First-principles data

Q: What does r2SCAN give for intermetallic Mg2PdBi [P4/mmm, No. 123]?
A: The atomic volume is 21.1 A^3/atom.